{"formula": "O vacancy decorated with 2 H atoms in the interfacial region of orthorhombic Hf0.5Zr0.5O2(100) on amorphous Al2O3", "case": "0.0 Å into the amorphous Al2O3 from interface 1", "xc": "HISS", "remark": "one site in one model; a metastable level in HSE06; the same calculation in HSE06 missed its lab check", "trap level Et(+2/+1) referenced to EV of orthorhombic Hf0.5Zr0.5O2 [eV]": 5.63, "trap level Et(+1/0) referenced to EV of orthorhombic Hf0.5Zr0.5O2 [eV]": 3.91}
{"formula": "an O vacancy with 2 Al in place of Hf and Zr beside it near the interface of orthorhombic Hf0.5Zr0.5O2(100) on amorphous SiO2", "case": "0.3 Å into the orthorhombic Hf0.5Zr0.5O2 from interface 1", "xc": "TASK", "remark": "one site in one model; a metastable level in HSE06; involves a charge at which the stack's own anions bond to each other; the same calculation in HSE06 missed its lab check", "trap level Et(+2/+1) referenced to EV of orthorhombic Hf0.5Zr0.5O2 [eV]": 1.13}